Calculated properties

CaAg₂CuF₈ (I4̄) by DFT-r2SCAN => volumetric mass density 5.176 g/cm^3, average nearest-neighbor distance ⟨dNN⟩ 2.009 Å, lattice constant a 5.614 Å, lattice constant c 9.595 Å, average Ca-site bond length (8 nearest neighbors) 2.399 Å